{"formula": "PdSe", "sg": "F-43m", "xc": "PBE", "density of states within about 0.2 eV of the Fermi level [states/eV per atom]": 0.941, "mean Fermi velocity [10⁵ m/s]": 6.014, "energy relative to the P42/m structure [meV/atom]": 222.3}